Relaxed structures from a DFT study of Cu on Ga's site at the perfect screw dislocation in GaAs (F-43m)

They can include metastable forms and reference structures, such as a clean host or a free molecule. Learned potentials proposed many of the starting structures, and made any amorphous part.

The defect in the dipole's cell (As288CuGa287, charge -2), relaxed in r2SCAN:
576
Lattice="21.2493 -19.6576 2.0034 20.655 19.6576 -2.0062 0 0 16.0337" pbc="T T T"
Ga 30.11 10.231 -0.967
As 27.78 9.46 -0.754
Ga 13.84 6.896 -0.678
As 13.845 9.348 -0.749
As 25.473 6.176 -0.563
Ga 16.159 10.186 -0.597
Ga 23.129 10.259 -0.567
As 16.154 12.636 -0.562
Ga 25.431 13.557 -0.592
As 18.514 6.123 -0.505
Ga 20.827 6.963 -0.487
As 20.814 9.418 -0.529
As 23.116 12.716 -0.507
Ga 18.461 13.482 -0.472
Ga 18.544 3.67 -0.362
As 18.435 15.932 -0.327
Ga 20.731 16.784 -0.294
Ga 40.7 0.392 0.027
As 20.655 19.233 -0.032
Ga 5.783 0.484 0.114
Ga 30.026 0.494 0.236
As 25.699 -3.66 0.378
Ga 14.121 -2.953 0.382
Ga 28.017 -2.812 0.449
As 5.684 2.924 0.386
Ga 35.899 3.597 0.468
Ga 7.999 3.701 0.619
As 11.852 -3.88 0.694
As 33.654 2.649 0.663
As 8.007 6.166 0.731
As 30.409 -6.934 0.827
Ga 11.811 -6.297 0.776
Ga 31.3 6.95 0.915
As 10.337 9.408 0.977
As 31.291 9.413 0.989
As 9.46 -6.969 1.122
Ga 10.328 6.949 1.059
Ga 32.717 -6.105 1.189
As 28.95 6.243 1.218
Ga 12.668 10.189 1.204
As 32.713 -3.63 1.262
As 12.727 2.788 1.329
Ga 28.973 3.813 1.291
Ga 26.622 10.275 1.293
As 15.019 6.093 1.373
Ga 24.311 6.993 1.449
As 17.327 9.377 1.424
As 24.301 9.45 1.42
As 26.618 12.739 1.364
Ga 14.985 13.463 1.429
Ga 7.039 -2.766 1.529
Ga 15.032 3.637 1.519
As 21.996 6.153 1.524
Ga 17.336 6.924 1.475
Ga 19.64 10.218 1.475
As 19.627 12.671 1.525
Ga 21.935 13.514 1.523
As 4.739 -3.64 1.585
Ga 35.039 -2.836 1.59
As 26.672 2.903 1.58
As 10.711 -0.565 1.659
As 19.714 2.849 1.679
Ga 22.02 3.696 1.665
As 21.899 15.966 1.68
As 34.839 -0.407 1.818
Ga 12.945 0.372 1.917
Ga 26.618 0.433 1.9
As 17.503 -0.452 2.022
As 24.344 -0.397 1.982
Ga 37.154 0.348 2.018
Ga 2.273 0.436 2.005
Ga 19.799 0.402 1.966
As 6.956 -0.331 2.096
As 19.993 -16.813 2.3
Ga 22.291 -15.959 2.312
As 22.197 -3.692 2.283
Ga 17.57 -2.904 2.273
Ga 24.502 -2.837 2.317
As 22.277 -13.503 2.448
As 19.921 -6.987 2.442
Ga 22.231 -6.144 2.442
As 15.269 -3.75 2.404
As 37.156 2.807 2.395
Ga 4.525 3.731 2.408
Ga 17.612 -12.745 2.5
Ga 24.587 -12.663 2.518
As 17.618 -10.283 2.549
As 24.59 -10.204 2.545
Ga 19.928 -9.444 2.494
Ga 15.278 -6.205 2.542
As 15.308 -13.584 2.609
As 26.912 -6.902 2.598
As 29.274 -3.619 2.593
Ga 10.611 -2.912 2.613
Ga 26.904 -9.356 2.674
As 9.173 3.016 2.721
Ga 32.524 3.645 2.691
Ga 12.965 -9.478 2.767
As 12.968 -7.025 2.777
Ga 29.245 -6.083 2.771
Ga 30.062 0.601 2.844
As 32.474 6.113 2.859
Ga 30.115 10.247 3.044
Ga 9.074 0.611 3.066
As 11.523 6.112 3.133
As 33.922 -7.021 3.188
Ga 8.29 -6.1 3.19
As 30.162 3.006 3.242
Ga 11.522 3.646 3.227
Ga 31.587 -2.891 3.331
Ga 13.842 6.924 3.333
Ga 27.793 7.002 3.273
As 13.833 9.383 3.262
As 27.787 9.462 3.271
As 8.315 -3.628 3.362
As 25.474 6.184 3.448
Ga 16.157 10.191 3.412
Ga 23.127 10.25 3.441
As 16.148 12.643 3.446
Ga 25.429 13.547 3.408
As 18.508 6.11 3.502
Ga 20.822 6.954 3.518
As 20.812 9.41 3.477
As 23.116 12.706 3.499
Ga 18.457 13.484 3.538
As 36.223 -3.749 3.558
Ga 3.542 -2.834 3.65
As 16.219 2.812 3.583
Ga 18.533 3.655 3.648
Ga 25.499 3.727 3.564
Ga 38.517 -2.901 3.7
As 23.19 2.887 3.688
As 18.429 15.937 3.686
Ga 20.726 16.789 3.72
As 38.455 -0.45 3.944
As 27.935 -0.324 3.874
As 3.384 -0.394 3.991
As 20.959 -0.424 3.996
Ga 33.95 0.346 4.011
Ga 16.265 0.373 3.965
Ga 23.239 0.436 3.965
Ga 40.739 0.398 4.005
As 20.637 19.238 3.996
As 13.936 -0.48 4.068
Ga 5.649 0.44 4.077
As 23.474 -16.772 4.29
Ga 18.8 -16.008 4.336
As 18.737 -3.726 4.292
Ga 21.038 -2.873 4.259
As 31.69 -0.556 4.291
Ga 18.76 -6.18 4.441
As 25.697 -3.636 4.382
Ga 14.077 -2.925 4.389
Ga 28.003 -2.759 4.43
As 5.706 2.909 4.396
As 18.795 -13.546 4.48
As 25.758 -13.473 4.528
Ga 21.103 -12.701 4.462
As 21.102 -10.242 4.5
Ga 23.416 -9.399 4.533
As 16.452 -7.019 4.532
As 23.411 -6.941 4.471
Ga 35.971 3.618 4.459
Ga 16.454 -9.475 4.57
Ga 25.728 -6.094 4.557
As 33.669 2.773 4.637
Ga 14.14 -12.76 4.651
Ga 28.071 -12.649 4.697
As 14.145 -10.305 4.722
As 28.076 -10.198 4.701
As 11.743 -3.66 4.68
Ga 7.993 3.836 4.679
As 30.415 -6.961 4.842
Ga 11.759 -6.146 4.777
As 7.985 6.258 4.755
Ga 30.403 -9.413 4.929
Ga 31.29 6.942 4.914
As 10.339 9.417 4.988
As 31.286 9.406 4.996
As 9.451 -6.944 5.14
Ga 10.332 6.962 5.066
Ga 32.77 -6.284 5.19
As 28.968 6.156 5.237
Ga 12.668 10.191 5.249
As 32.812 -3.873 5.263
Ga 28.98 3.681 5.329
Ga 26.609 10.285 5.299
As 12.72 2.737 5.367
As 15.014 6.075 5.376
As 17.328 9.37 5.428
As 24.296 9.446 5.431
As 26.602 12.739 5.376
Ga 14.986 13.448 5.449
Ga 7.061 -2.809 5.502
Ga 15.029 3.611 5.535
As 21.991 6.154 5.533
Ga 17.332 6.914 5.482
Ga 24.305 6.988 5.458
Ga 19.642 10.214 5.481
As 19.634 12.669 5.528
Ga 21.945 13.516 5.527
As 4.748 -3.657 5.584
Ga 35.086 -2.949 5.582
As 26.653 2.921 5.584
Ga 9.039 0.558 5.672
As 19.713 2.85 5.685
Ga 22.019 3.7 5.669
As 21.916 15.972 5.68
Ga 26.752 0.477 5.85
As 35.137 -0.504 5.938
Ga 19.78 0.4 5.944
As 17.497 -0.46 5.97
As 6.833 -0.388 6.025
As 24.44 -0.38 5.981
Ga 37.379 0.365 6.018
Ga 12.85 0.331 6.132
Ga 2.273 0.436 6.053
As 20.001 -16.81 6.3
Ga 22.299 -15.964 6.315
As 22.21 -3.682 6.299
Ga 17.56 -2.908 6.268
Ga 24.517 -2.823 6.333
As 15.26 -3.759 6.385
As 37.189 2.804 6.397
Ga 4.524 3.729 6.391
As 22.282 -13.506 6.454
Ga 17.62 -12.741 6.509
Ga 24.591 -12.663 6.527
Ga 19.932 -9.44 6.505
As 19.926 -6.982 6.455
Ga 15.275 -6.214 6.537
Ga 22.238 -6.138 6.454
As 15.311 -13.573 6.621
As 17.621 -10.28 6.561
As 24.587 -10.208 6.553
As 26.901 -6.926 6.601
As 29.229 -3.648 6.575
Ga 12.96 -9.481 6.741
Ga 26.906 -9.382 6.677
As 12.958 -7.024 6.726
As 9.168 2.872 6.653
Ga 29.224 -6.102 6.772
Ga 10.609 -3.013 6.827
Ga 32.453 3.623 6.769
As 31.65 -0.585 6.888
As 32.459 6.098 6.859
As 10.695 -0.587 7.083
As 11.507 6.105 7.136
Ga 30.109 10.234 7.052
Ga 8.269 -6.107 7.212
Ga 31.574 -3.008 7.151
Ga 11.477 3.644 7.202
Ga 27.782 7.011 7.247
As 33.915 -7.018 7.263
As 30.131 2.868 7.326
Ga 13.84 6.893 7.338
As 13.845 9.344 7.268
As 27.779 9.462 7.263
As 8.271 -3.649 7.404
Ga 16.161 10.176 7.418
Ga 23.129 10.258 7.45
Ga 25.432 13.557 7.426
As 18.514 6.122 7.513
As 25.471 6.178 7.454
Ga 20.827 6.962 7.53
As 20.814 9.418 7.489
As 16.158 12.626 7.453
As 23.117 12.715 7.511
Ga 18.465 13.473 7.542
As 36.217 -3.762 7.6
As 16.242 2.818 7.6
Ga 25.495 3.72 7.598
Ga 38.514 -2.91 7.719
Ga 3.562 -2.827 7.65
As 23.183 2.886 7.693
Ga 18.544 3.67 7.656
As 18.444 15.924 7.689
Ga 20.739 16.781 7.72
Ga 33.807 0.311 7.861
Ga 23.234 0.435 7.937
As 38.449 -0.465 8.022
As 3.49 -0.383 8.004
As 20.934 -0.42 7.987
As 27.788 -0.391 7.953
Ga 16.427 0.382 7.969
Ga 40.726 0.395 8.045
As 20.667 19.229 7.986
As 14.186 -0.502 8.057
Ga 5.788 0.484 8.13
As 23.469 -16.769 8.304
Ga 18.827 -15.999 8.344
As 18.721 -3.721 8.296
Ga 21.024 -2.869 8.262
Ga 30.002 0.553 8.314
Ga 18.749 -6.178 8.448
As 25.701 -3.656 8.394
Ga 14.121 -2.953 8.4
As 5.684 2.924 8.404
As 18.803 -13.543 8.488
As 25.761 -13.472 8.54
Ga 21.11 -12.702 8.467
As 21.104 -10.245 8.508
Ga 23.416 -9.403 8.543
As 16.438 -7.016 8.541
As 23.409 -6.949 8.481
Ga 28.021 -2.811 8.48
Ga 35.975 3.591 8.461
Ga 16.443 -9.476 8.579
Ga 25.725 -6.109 8.566
As 33.667 2.724 8.629
Ga 7.999 3.699 8.636
Ga 14.128 -12.757 8.662
Ga 28.067 -12.628 8.741
As 14.123 -10.288 8.729
As 28.075 -10.18 8.727
As 11.852 -3.88 8.712
As 8.007 6.164 8.748
As 30.405 -6.943 8.848
Ga 11.81 -6.296 8.795
Ga 30.409 -9.403 8.942
Ga 31.295 6.943 8.93
As 10.335 9.404 8.996
As 31.291 9.408 9.006
As 9.459 -6.966 9.142
Ga 10.328 6.946 9.076
Ga 32.715 -6.136 9.211
As 28.945 6.249 9.234
Ga 12.667 10.182 9.223
As 32.697 -3.659 9.302
As 12.727 2.788 9.346
Ga 28.967 3.823 9.306
Ga 26.62 10.276 9.31
As 15.019 6.093 9.391
As 17.326 9.378 9.443
As 24.3 9.451 9.439
As 26.618 12.74 9.382
Ga 14.986 13.45 9.44
Ga 7.039 -2.766 9.547
Ga 15.032 3.637 9.537
As 21.996 6.153 9.542
Ga 17.335 6.924 9.493
Ga 24.31 6.993 9.466
Ga 19.64 10.217 9.493
As 19.626 12.67 9.544
Ga 21.935 13.514 9.54
As 4.741 -3.64 9.604
Ga 35.037 -2.926 9.597
As 26.671 2.902 9.593
As 10.711 -0.564 9.677
As 19.715 2.849 9.697
Ga 22.021 3.696 9.682
As 21.899 15.965 9.699
As 34.876 -0.492 9.929
Ga 12.944 0.373 9.934
Ga 26.616 0.431 9.909
As 17.503 -0.453 10.039
As 24.342 -0.399 9.994
Ga 2.283 0.436 10.021
Ga 19.798 0.402 9.984
Ga 37.202 0.356 10.029
As 6.956 -0.33 10.115
As 20.001 -16.812 10.318
Ga 22.3 -15.958 10.33
As 22.195 -3.694 10.299
Ga 17.57 -2.904 10.29
Ga 24.499 -2.839 10.334
As 15.268 -3.752 10.421
As 37.157 2.801 10.422
Ga 4.525 3.73 10.426
As 22.278 -13.502 10.466
Ga 17.617 -12.754 10.517
Ga 24.588 -12.663 10.535
Ga 19.926 -9.45 10.511
As 19.918 -6.991 10.459
Ga 22.229 -6.147 10.459
As 15.304 -13.594 10.619
As 17.615 -10.291 10.565
As 24.589 -10.205 10.563
As 26.91 -6.905 10.616
Ga 15.278 -6.207 10.559
As 29.27 -3.624 10.614
Ga 10.61 -2.911 10.631
Ga 26.903 -9.358 10.692
As 9.173 3.016 10.739
Ga 12.965 -9.482 10.784
As 12.968 -7.029 10.795
Ga 29.242 -6.088 10.793
Ga 32.493 3.616 10.787
Ga 30.052 0.595 10.905
As 32.476 6.091 10.865
Ga 9.074 0.611 11.085
Ga 30.115 10.245 11.061
As 33.92 -7.03 11.212
Ga 8.289 -6.098 11.209
Ga 11.522 3.647 11.245
As 11.522 6.113 11.151
As 30.134 3.002 11.266
Ga 27.79 7.002 11.295
As 13.832 9.384 11.282
As 27.786 9.461 11.288
As 8.314 -3.626 11.382
Ga 31.576 -2.894 11.375
Ga 13.842 6.925 11.351
Ga 16.153 10.197 11.429
Ga 25.427 13.547 11.426
As 18.507 6.111 11.52
As 25.473 6.183 11.465
Ga 20.821 6.955 11.536
As 20.811 9.411 11.495
Ga 23.125 10.25 11.459
As 16.142 12.649 11.467
As 23.114 12.706 11.517
As 36.224 -3.767 11.578
As 16.22 2.812 11.601
Ga 25.501 3.725 11.583
Ga 18.452 13.489 11.554
Ga 38.518 -2.907 11.707
Ga 3.541 -2.834 11.667
As 23.191 2.885 11.704
Ga 18.533 3.656 11.665
As 18.419 15.94 11.706
Ga 20.717 16.79 11.736
As 27.916 -0.335 11.886
As 38.456 -0.463 11.964
As 3.384 -0.395 12.011
As 20.961 -0.425 12.011
Ga 16.265 0.373 11.982
Ga 23.242 0.435 11.981
Ga 40.738 0.392 12.015
As 20.628 19.238 12.014
As 13.936 -0.481 12.085
Ga 33.913 0.321 12.119
Ga 5.649 0.44 12.095
As 23.474 -16.773 12.311
As 18.736 -3.728 12.308
Ga 21.037 -2.875 12.276
As 31.648 -0.575 12.337
Ga 18.809 -16.014 12.357
As 25.691 -3.64 12.397
Ga 14.077 -2.926 12.406
As 5.705 2.909 12.414
As 18.792 -13.552 12.501
As 25.757 -13.474 12.546
Ga 21.101 -12.706 12.48
As 21.099 -10.246 12.517
As 16.45 -7.025 12.548
As 23.407 -6.945 12.488
Ga 18.758 -6.183 12.458
Ga 27.999 -2.772 12.457
Ga 35.966 3.606 12.505
Ga 16.452 -9.482 12.588
Ga 23.413 -9.403 12.55
Ga 25.724 -6.098 12.574
Ga 14.143 -12.775 12.674
Ga 28.07 -12.651 12.714
As 14.143 -10.317 12.737
As 28.074 -10.2 12.719
As 11.744 -3.661 12.697
As 33.671 2.755 12.694
Ga 7.992 3.837 12.697
Ga 11.759 -6.148 12.794
As 7.985 6.258 12.772
Ga 30.401 -9.412 12.946
As 30.412 -6.962 12.861
Ga 31.292 6.93 12.939
As 10.339 9.42 13.005
As 31.288 9.397 13.007
Ga 10.332 6.964 13.083
As 9.451 -6.946 13.156
Ga 32.765 -6.273 13.209
As 32.817 -3.87 13.289
As 28.967 6.154 13.255
Ga 12.666 10.2 13.267
Ga 26.609 10.285 13.317
As 12.72 2.737 13.384
Ga 28.979 3.682 13.377
As 15.014 6.076 13.394
As 17.325 9.375 13.445
As 24.296 9.445 13.448
As 26.601 12.739 13.393
Ga 7.058 -2.808 13.52
As 21.991 6.153 13.55
Ga 17.331 6.918 13.499
Ga 24.305 6.987 13.477
Ga 19.64 10.218 13.499
As 19.629 12.674 13.546
Ga 14.98 13.472 13.47
Ga 21.94 13.519 13.545
As 4.746 -3.656 13.603
Ga 35.092 -2.905 13.588
As 26.651 2.918 13.604
Ga 15.029 3.612 13.552
Ga 9.038 0.559 13.691
As 19.714 2.849 13.701
Ga 22.021 3.699 13.686
As 21.909 15.974 13.698
Ga 26.751 0.474 13.873
As 17.499 -0.46 13.986
As 35.081 -0.517 14.032
As 6.831 -0.387 14.045
As 24.44 -0.383 13.998
Ga 37.31 0.333 14.022
Ga 19.783 0.399 13.961
Ga 12.85 0.332 14.148
Ga 2.265 0.435 14.069
As 19.992 -16.817 14.327
Ga 22.29 -15.968 14.334
As 22.209 -3.684 14.315
Ga 17.56 -2.909 14.284
Ga 24.515 -2.826 14.35
As 15.261 -3.76 14.401
As 37.161 2.783 14.443
Ga 4.52 3.729 14.408
As 22.278 -13.51 14.472
Ga 17.616 -12.746 14.533
Ga 24.587 -12.666 14.544
Ga 19.929 -9.443 14.524
As 19.924 -6.985 14.472
Ga 22.236 -6.14 14.471
As 15.307 -13.582 14.646
As 17.618 -10.284 14.58
As 24.583 -10.212 14.57
As 26.896 -6.931 14.617
Ga 15.275 -6.215 14.553
As 29.226 -3.652 14.582
Ga 26.901 -9.385 14.693
As 12.958 -7.028 14.74
As 9.168 2.873 14.67
Ga 12.96 -9.486 14.758
Ga 29.216 -6.099 14.788
Ga 10.608 -3.013 14.843
As 31.762 -0.549 14.923
Ga 32.469 3.608 14.871
As 32.457 6.093 14.882
As 10.695 -0.587 15.099
Ga 8.269 -6.107 15.228
Ga 31.56 -2.944 15.151
Ga 11.478 3.645 15.219
As 11.508 6.107 15.153
As 33.914 -7.011 15.28
Ga 27.785 7.009 15.269
As 8.271 -3.649 15.42
As 30.132 2.852 15.356
As 36.2 -3.745 15.624
As 16.243 2.818 15.616
Ga 25.496 3.718 15.618
Ga 38.494 -2.898 15.738
Ga 3.556 -2.827 15.668
As 23.183 2.885 15.71
Cu 33.789 0.337 15.864
As 38.425 -0.457 16.035
As 3.482 -0.382 16.022
As 20.937 -0.42 16.005
As 27.778 -0.393 15.979
Ga 16.428 0.382 15.986
Ga 23.237 0.433 15.956
As 14.186 -0.502 16.072
As 23.466 -16.77 16.322
As 18.722 -3.72 16.313
Ga 21.025 -2.869 16.279
Ga 18.794 -16.012 16.369
As 18.797 -13.55 16.509
Ga 21.102 -12.706 16.485
As 21.102 -10.248 16.526
As 23.407 -6.951 16.498
Ga 18.749 -6.177 16.465
As 25.76 -13.472 16.557
Ga 16.442 -9.475 16.598
Ga 23.413 -9.406 16.559
As 16.438 -7.015 16.557
Ga 25.722 -6.111 16.581
Ga 14.123 -12.756 16.691
As 14.123 -10.286 16.746
As 28.076 -10.178 16.743
Ga 28.067 -12.626 16.758
Ga 30.41 -9.395 16.958
